Formula	Space group	Case	experiment	Theory	Remark	Computed band-gap energy [eV]
Sc₂BiSbS₆	Cm	lattice parameters set to Sc₂BiSbSe₆ values	-	HSE06+D3(BJ)	-	1.88
Pt₆CuSb	P4/mmm	P4/mmm atomic arrangement with 33% mixed pairs	-	rev-vdW-DF2	-	0.00
Lu₅TiZn₆	Immm	-	-	HSE06 hybrid DFT	-	0.00
HfZr	P-6m2	+3% biaxial strain in the (0001) plane, other dimensions held	-	DFT (PBEsol)	-	0.00
antimony pentoxide (Sb₂O₅)	C2/c	-	Sb2O5 (phase not stated): band gap 3.0 eV (anodic passive film on the metal)	r2SCAN meta-GGA	doubtful	1.23
BaSrSe2O8	P-3m1	-	-	DD-r2SCANH	-	8.27
CGe2Si5	Pmm2	-	-	DFT-LDA	-	0.00
In₂Al₄P₃Bi₃	P3m1	lattice parameters set to In₂Al₄P₃Sb₃ values	-	HSE06 hybrid DFT	-	0.00
ZrPb	Cmcm	-	-	HSE06 hybrid DFT	-	0.00
Sn₂HfSe₅S	Cm	-	-	r2SCAN+D3(BJ)	-	0.55
Mg₂Be₂ZnTe₅	R3m	-	-	HSE06 hybrid DFT	-	0.00
Cd₂Zn₄SeTe₅	P3m1	-	-	HSE06 hybrid DFT	-	1.20
TiRh₂Al	Fm-3m	-	-	GW (G0W0 from PBEsol)	-	0.00
AgCdInSe₃	Cm	Cm atomic arrangement with 57% mixed pairs	-	HSE06 hybrid DFT	-	0.70
Cd₃Zn₂Te₄Se	Cm	external pressure of 1.5 GPa	-	HSE06 hybrid DFT	-	1.62
NbW₂Al	I4/mmm	-	-	TM	-	0.00
PdCo3SiGe3	Cm	-2.4% biaxial strain in the (100) plane	-	r2SCAN meta-GGA	-	0.00
Zr2Pt2Se5Te3	Pm	+1.6% uniaxial strain along [100]	-	rev-vdW-DF2	-	0.00
TiNi₆Ga	P4/mmm	shear strain of +5.4% between the [100] and [001] directions	-	DFT-LDA	-	0.00
CaCrO₂	P4/mmm	lattice parameters set to CaCuO₂ values	-	r2SCAN meta-GGA	-	0.00
C₃H₃BrN₂O₃	P2₁/m	-	-	HSE06+D3(BJ)	-	4.20
BiAsTe	Pnma	-	-	v2-sregTM	-	0.33
Fe₃N₂	R-3c	parallel spin alignment	-	HSE06 hybrid DFT	-	0.00
C4H6N4O3Se2	P-1	at 3 GPa	-	HSE06+D3	-	4.00